Simulation summary

With PET-OMat corrected by r2SCAN, by classical dynamics, we obtain for the samarium bismuth oxide Sm$_2$Bi$_4$O$_9$ (P2, #3) (element: O, temperature: 800, vacancies: 2) a log₁₀ D*(O) (value or upper bound, 800 K, 2% O vacancies, MD with a DFT-corrected MLIP) of -6.26 cm²/s, a log₁₀ σ_O (ionic, 800 K, 2% of O sites vacant, MD with DFT-corrected potential, value or upper limit) of -0.73 S/cm and an activation energy for O diffusion with 2% O vacancies from MD with a DFT-corrected potential of 0.45 eV.